Calculated properties

Crystal	Space group	Case	Method	Remark	Result
rock-salt scandium antimonide	Fm-3m	-	DFT-r2SCAN	-	density of states at the Fermi level 0.146 states/eV per atom; Voigt–Reuss–Hill shear modulus 40.96 GPa; Young's modulus (Voigt–Reuss–Hill average) 103.0 GPa; C$_{11}$ 160.3 GPa; C$_{12}$ 25.75 GPa; C$_{44}$ 29.05 GPa
As$_{2}$CuNiSr	I-4m2	-3% axial strain in the [100] direction	DFT (LDA)	-	density of states at the Fermi level 0.397 states/eV per atom
IMn$_{2}$P	P3m1	-	LDA (VWN)	-	density of states at the Fermi level 0.558 states/eV per atom; avg. Fermi velocity v$_{F}$ 1.700 10⁵ m/s; largest single-site spin moment (m$_{max}$) 3.440 μ_B
C15 HfNi$_{2}$	-	-	optB88-vdW	-	density of states at the Fermi level 0.635 states/eV per atom
TaSi2	I4/mmm	-	DFT-PBEsol	-	density of states at the Fermi level 0.281 states/eV per atom; avg. Fermi velocity v$_{F}$ 7.701 10⁵ m/s; structural energy difference relative to the Fddd form 36.47 meV atom⁻¹
Co$_{2}$Si$_{2}$Zr	I4/mmm	(001) in-plane biaxial strain of +3%	DFT-PBE	-	density of states at the Fermi level 0.726 states/eV per atom
bcc tungsten	-	-	DFT-PBEsol	-	density of states at the Fermi level 0.431 states/eV per atom
AsBrMn$_{2}$	P3m1	-	DFT (LDA)	doubtful: it relaxed to a cell whose proportions differ from the given one's by over 8%	density of states at the Fermi level 0.991 states/eV per atom; avg. Fermi velocity v$_{F}$ 1.962 10⁵ m/s; spin polarization near the Fermi level 69.36 %; largest single-site spin moment (m$_{max}$) 1.192 μ_B
tantalum	Fm-3m	-	DFT (LDA)	-	density of states at the Fermi level 1.193 states/eV per atom; avg. Fermi velocity v$_{F}$ 5.895 10⁵ m/s
SbSe$_{4}$V	P-6m2	-	PBE+D3(BJ)	doubtful	density of states at the Fermi level 0.374 states/eV per atom
TaTi	Cmmm	-	DFT-r2SCAN	-	density of states at the Fermi level 1.684 states/eV per atom; avg. Fermi velocity v$_{F}$ 3.670 10⁵ m/s
PtPdZn2	Pmmm	+2% biaxial strain in the (001) plane	DFT-PBE	-	density of states at the Fermi level 0.204 states/eV per atom; avg. Fermi velocity v$_{F}$ 10.92 10⁵ m/s